Crystal	Symmetry	Method	Average electron effective mass [m₀]
YLuTa<sub>2</sub>O<sub>8</sub>	P2	PBE	1.78